According to r2SCAN, of the electrons alone, at long wavelengths, CuTaCl6 [R3] has a refractive index of 2.258 and a birefringence of 0.630.